Simulation summary

rev-vdW-DF2//r2SCAN+rVV10 gives H2O adsorbed on a full inhibitor layer of acetylacetone (enol) (bound by Hacac + OH* → C5H7O2* + H2O; 2.5 per nm²) on OH-terminated disordered RuO$_2$ layer on Ru(0001) at 3.8 OH/nm², modelling native ruthenium oxide (slab cell with a surface area of 1.57 nm²) (remark: r2SCAN+rVV10 missed its lab check on layers' densities and losses; its electronic state is in doubt; one patch of a glass that a learned potential made) a molecular ΔE$_{ads}$ (negative for binding) of -0.99 eV.
transition-state theory on optB88-vdW//r2SCAN+rVV10 gives MoF6 adsorbed on Mo(110), with half a layer of O in threefold hollows (2×1) (1.12 nm² cell) (remark: not checked against measurements; includes a rearrangement of the surface) an Arrhenius activation energy for molecular desorption (250 °C) of 1.64 eV, a log10 k$_{des}$ (k$_{des}$ in s⁻¹) for desorption of the intact molecule at 150 °C of -3.5, a log10 k$_{des}$ (k$_{des}$ in s⁻¹) for desorption of the intact molecule at 250 °C of 0.3, a log10 k$_{des}$ (k$_{des}$ in s⁻¹) for desorption of the intact molecule at 350 °C of 2.8 and a log10 k$_{des}$ (k$_{des}$ in s⁻¹) for desorption of the intact molecule at 450 °C of 4.6.
optB88-vdW//r2SCAN+rVV10 gives tetrakis(tert-butoxo)hafnium adsorbed on TiN(111), with a full layer of NH in the places of the next N (1.47 nm² cell) (remark: not checked against measurements) a molecular ΔE$_{ads}$ (negative for binding) of -1.28 eV.
transition-state theory on HSE06-D3(BJ)//r2SCAN+rVV10 gives the reaction Si-H* + HfCp(NMe2)3 → Si-Hf(C5H5)(NMe2)2* + HNMe2 (HfCp(NMe2)3 = (cyclopentadienyl)tris(dimethylamido)hafnium) on Si(110) covered by a monolayer of hydrogen (one atom bound to each uppermost Si) (1.25 nm² surface unit cell, gas-phase pressure of 10 Pa) (remark: r2SCAN+rVV10 missed its lab check on sticking probabilities; a higher saddle may lie on the way) a log10(net TOF / s⁻¹) at 150 °C, without competing reactions of -2.6, a log10(net TOF / s⁻¹) at 250 °C, without competing reactions of -2.7, a log10(net TOF / s⁻¹) at 350 °C, without competing reactions of -2.7 and a log10(net TOF / s⁻¹) at 450 °C, without competing reactions of -2.6.
transition-state theory on r2SCAN+rVV10 gives the reaction C4H9S* → C4H9* + S* at a full inhibitor layer of butanethiol (bound by BuSH → C4H9S* + ½ H2; 5.7 per nm²) on bare Ir(111) (1.59 nm² cell) (remark: this method missed its lab check on layers' densities and losses; with estimated vibrations) an Arrhenius E$_a$ of the forward reaction at 250 °C of 0.64 eV, a log10 of the forward-reaction A-factor (in 1/s) at 250 °C of 13.2, a log10 of the forward reaction rate constant in s⁻¹, T = 250 °C of 7.0 and a log10 of the site-normalized forward reaction rate in s⁻¹ at 250 °C, treating the reaction as irreversible of 7.0.
r2SCAN+rVV10 gives the reaction GeCl4 → GeCl3* + Cl* on amorphous HfO2 with 6.7 OH per nm² (1.19 nm² cell) (remark: one patch of a glass that a learned potential made) a Ge–O separation at the saddle point for the bond that forms of 1.85 Å, a Cl–Hf separation at the saddle point for the bond that forms of 2.96 Å, a Ge–Cl separation at the saddle point for the bond that breaks of 3.16 Å and a lower bound on ν$_{imag}$ of the transition state of 84 cm^-1.
transition-state theory on HSE06-D3(BJ)//r2SCAN+rVV10 gives the reaction [C9H17N2]* + Ru(tmm)(CO)3 → [C9H17N2]Ru(tmm)(CO)2* + CO (Ru(tmm)(CO)3 = tricarbonyl(trimethylenemethane)ruthenium) at a full inhibitor layer of 1,3-diisopropylimidazol-2-ylidene (bound by IiPr + H* → C9H17N2*; 0.7 per nm²) on amorphous SiO$_2$ with a methylated surface, used as a model of SiOCH, having 2.8 Si-CH$_3$ and 1.4 OH per square nanometer (1.45 nm² surface unit cell, gas-phase pressure of 10 Pa) (remark: not checked against measurements; a higher saddle may lie on the way; a product has no bond to the surface, and might desorb; an upper limit; assumes that the by-product leaves freely; from a constrained structure, not a true saddle; one patch of a glass that a learned potential made; the final products' energy is unknown; the slab may have a lower form; with estimated vibrations) a log10(net TOF / s⁻¹) at 150 °C, without competing reactions of -26.3, a log10(net TOF / s⁻¹) at 250 °C, without competing reactions of -21.4 and a log10(net TOF / s⁻¹) at 350 °C, without competing reactions of -18.1.
transition-state theory on r2SCAN+rVV10 gives the reaction [C4H9S]* + AlH3(NMe3) → H* + [C4H9S]AlH2(NMe3) (AlH3(NMe3) = trihydrido(trimethylamine)aluminium) at a full inhibitor layer of butanethiol (bound by BuSH → C4H9S* + ½ H2; 6.1 per nm²), less one molecule per cell, on bare Cu(111) (1.48 nm² cell, gas at 10 Pa) (remark: not checked against measurements; with estimated vibrations) an E$_A$ (Arrhenius) for volatile product desorption at 250 °C of 1.83 eV, a base-10 logarithm of the Arrhenius A factor for release of the gaseous product from the surface, in s⁻¹, at 250 °C of 19.2 and a log10 of the desorption rate constant of the gaseous product in s⁻¹ at 250 °C of 1.6.